First-principles data

| crystal | symmetry | theory | remark | formation energy referenced to the Pmm2 phases of GaAl5As6 and GaAl5Sb6 [meV per atom] |
|---|---|---|---|---|
| GaAl5Sb2As4 | Pmm2 | LAK | doubtful: it includes the strain energy of another functional's geometry | 24.07 |